* CaLaAu [P-62m]: r²SCAN zz component of the Ca electric-field-gradient tensor in its principal axis system 0.58 ×10²¹ V/m², asymmetry parameter of the electric field gradient at Ca 0.11, magnitude of e²qQ/h at the Ca site 0.570 MHz, highest NQR transition frequency for Ca 0.122 MHz, zz component of the La electric-field-gradient tensor in its principal axis system 4.79 ×10²¹ V/m², asymmetry parameter of the electric field gradient at La 0.23
* Sc6IrO12 [R-3]: r²SCAN zz component of the Sc electric-field-gradient tensor in its principal axis system -5.61 ×10²¹ V/m², asymmetry parameter of the electric field gradient at Sc 0.48, magnitude of e²qQ/h at the Sc site 29.9 MHz, highest NQR transition frequency for Sc 6.25 MHz
* Sc6AgGa3 [P21/m]: r²SCAN zz component of the Ag electric-field-gradient tensor in its principal axis system -3.91 ×10²¹ V/m², asymmetry parameter of the electric field gradient at Ag 0.87
* Sc2AgZn16 [R3m]: r²SCAN zz component of the Ag electric-field-gradient tensor in its principal axis system -0.93 ×10²¹ V/m², asymmetry parameter of the electric field gradient at Ag 0.00
* NbCuGa [P21/m]: r²SCAN zz component of the Nb electric-field-gradient tensor in its principal axis system -7.84 ×10²¹ V/m², asymmetry parameter of the electric field gradient at Nb 0.04, magnitude of e²qQ/h at the Nb site 60.7 MHz, highest NQR transition frequency for Nb 10.1 MHz, zz component of the Cu electric-field-gradient tensor in its principal axis system 0.41 ×10²¹ V/m², asymmetry parameter of the electric field gradient at Cu 0.81
* Sc4GeC2Sb [P-6m2]: r²SCAN zz component of the Ge electric-field-gradient tensor in its principal axis system -25.6 ×10²¹ V/m², asymmetry parameter of the electric field gradient at Ge 0.00, magnitude of e²qQ/h at the Ge site 122 MHz, highest NQR transition frequency for Ge 20.3 MHz, zz component of the C electric-field-gradient tensor in its principal axis system 0.43 ×10²¹ V/m², asymmetry parameter of the electric field gradient at C 0.00
* La2ScPd3Sn4 [P-4m2]: r²SCAN zz component of the La electric-field-gradient tensor in its principal axis system 7.04 ×10²¹ V/m², asymmetry parameter of the electric field gradient at La 0.49, magnitude of e²qQ/h at the La site 35.1 MHz, highest NQR transition frequency for La 7.33 MHz, zz component of the Sc electric-field-gradient tensor in its principal axis system -0.70 ×10²¹ V/m², asymmetry parameter of the electric field gradient at Sc 0.00
* Ca2RhSbO6 [P21/c]: r²SCAN zz component of the Sb electric-field-gradient tensor in its principal axis system -2.16 ×10²¹ V/m², asymmetry parameter of the electric field gradient at Sb 0.13, magnitude of e²qQ/h at the Sb site 28.3 MHz, highest NQR transition frequency for Sb 8.47 MHz
* Mn2TaAl [P4/mmm]: r²SCAN zz component of the Mn electric-field-gradient tensor in its principal axis system -0.81 ×10²¹ V/m², asymmetry parameter of the electric field gradient at Mn 0.00, magnitude of e²qQ/h at the Mn site 6.43 MHz, highest NQR transition frequency for Mn 1.93 MHz, zz component of the Ta electric-field-gradient tensor in its principal axis system 10.1 ×10²¹ V/m², asymmetry parameter of the electric field gradient at Ta 0.00
* LiUSn2S5 [Cmc21]: r2SCAN+rVV10 zz component of the Li electric-field-gradient tensor in its principal axis system -0.121 ×10²¹ V/m², asymmetry parameter of the electric field gradient at Li 0.62, magnitude of e²qQ/h at the Li site 0.117 MHz, highest NQR transition frequency for Li 0.062 MHz
* LuNi4P2 [P42/mnm]: r²SCAN zz component of the Lu electric-field-gradient tensor in its principal axis system -7.77 ×10²¹ V/m², asymmetry parameter of the electric field gradient at Lu 0.52, magnitude of e²qQ/h at the Lu site 656 MHz, highest NQR transition frequency for Lu 137 MHz, zz component of the Ni electric-field-gradient tensor in its principal axis system -1.55 ×10²¹ V/m², asymmetry parameter of the electric field gradient at Ni 0.22
* MgSnVCl6 [P-31c]: r2SCAN+U zz component of the V electric-field-gradient tensor in its principal axis system 0.085 ×10²¹ V/m², asymmetry parameter of the electric field gradient at V 0.00, magnitude of e²qQ/h at the V site 0.107 MHz, highest NQR transition frequency for V 0.023 MHz, zz component of the Cl electric-field-gradient tensor in its principal axis system -8.42 ×10²¹ V/m², asymmetry parameter of the electric field gradient at Cl 0.61
* InZr3Te6 [P21/m]: r2SCAN+rVV10 zz component of the In electric-field-gradient tensor in its principal axis system -6.74 ×10²¹ V/m², asymmetry parameter of the electric field gradient at In 0.31, magnitude of e²qQ/h at the In site 126 MHz, highest NQR transition frequency for In 20.8 MHz
* Y3Rh8Bi [R3m]: r²SCAN zz component of the Bi electric-field-gradient tensor in its principal axis system -2.26 ×10²¹ V/m², asymmetry parameter of the electric field gradient at Bi 0.00, magnitude of e²qQ/h at the Bi site 23.1 MHz, highest NQR transition frequency for Bi 3.84 MHz
* CsAcTiS4 [P21/m]: r2SCAN+rVV10 zz component of the Ti electric-field-gradient tensor in its principal axis system -3.09 ×10²¹ V/m², asymmetry parameter of the electric field gradient at Ti 0.12, magnitude of e²qQ/h at the Ti site 18.4 MHz, highest NQR transition frequency for Ti 3.95 MHz
* Ca2FePdN [P4/mmm]: r²SCAN zz component of the N electric-field-gradient tensor in its principal axis system -1.36 ×10²¹ V/m², asymmetry parameter of the electric field gradient at N 0.00, magnitude of e²qQ/h at the N site 0.673 MHz, highest NQR transition frequency for N 0.505 MHz
* CaCo2As2 [I4/mmm]: r²SCAN zz component of the Ca electric-field-gradient tensor in its principal axis system -1.05 ×10²¹ V/m², asymmetry parameter of the electric field gradient at Ca 0.00, magnitude of e²qQ/h at the Ca site 1.04 MHz, highest NQR transition frequency for Ca 0.222 MHz, zz component of the Co electric-field-gradient tensor in its principal axis system -2.48 ×10²¹ V/m², asymmetry parameter of the electric field gradient at Co 0.00
* HgBeTe2 [Pmc21]: r2SCAN+rVV10 zz component of the Be electric-field-gradient tensor in its principal axis system 0.084 ×10²¹ V/m², asymmetry parameter of the electric field gradient at Be 0.93, magnitude of e²qQ/h at the Be site 0.108 MHz, highest NQR transition frequency for Be 0.061 MHz
* Ca2HfO4 [Pbca]: r²SCAN zz component of the Ca electric-field-gradient tensor in its principal axis system 2.27 ×10²¹ V/m², asymmetry parameter of the electric field gradient at Ca 0.14, magnitude of e²qQ/h at the Ca site 2.24 MHz, highest NQR transition frequency for Ca 0.479 MHz, zz component of the Hf electric-field-gradient tensor in its principal axis system -13.6 ×10²¹ V/m², asymmetry parameter of the electric field gradient at Hf 0.40
* HfZr2N [Immm]: r²SCAN zz component of the Hf electric-field-gradient tensor in its principal axis system -28.8 ×10²¹ V/m², asymmetry parameter of the electric field gradient at Hf 0.50, magnitude of e²qQ/h at the Hf site 2350 MHz, highest NQR transition frequency for Hf 490 MHz, zz component of the Zr electric-field-gradient tensor in its principal axis system 6.89 ×10²¹ V/m², asymmetry parameter of the electric field gradient at Zr 0.42
* Ba2Pd6InP [R-3m]: r²SCAN zz component of the Ba electric-field-gradient tensor in its principal axis system -1.26 ×10²¹ V/m², asymmetry parameter of the electric field gradient at Ba 0.00, magnitude of e²qQ/h at the Ba site 7.18 MHz, highest NQR transition frequency for Ba 3.59 MHz, zz component of the In electric-field-gradient tensor in its principal axis system -28.8 ×10²¹ V/m², asymmetry parameter of the electric field gradient at In 0.00
* RbPbPS4 [P212121]: r2SCAN+rVV10 zz component of the P electric-field-gradient tensor in its principal axis system 1.05 ×10²¹ V/m², asymmetry parameter of the electric field gradient at P 0.35
* KCrAs2O7 [P-1]: r2SCAN+U zz component of the Cr electric-field-gradient tensor in its principal axis system 1.48 ×10²¹ V/m², asymmetry parameter of the electric field gradient at Cr 0.18, magnitude of e²qQ/h at the Cr site 5.38 MHz, highest NQR transition frequency for Cr 2.70 MHz
* Ca5N2S2 [C2/m]: r²SCAN zz component of the N electric-field-gradient tensor in its principal axis system 0.65 ×10²¹ V/m², asymmetry parameter of the electric field gradient at N 0.69, magnitude of e²qQ/h at the N site 0.320 MHz, highest NQR transition frequency for N 0.295 MHz, zz component of the S electric-field-gradient tensor in its principal axis system -2.83 ×10²¹ V/m², asymmetry parameter of the electric field gradient at S 0.05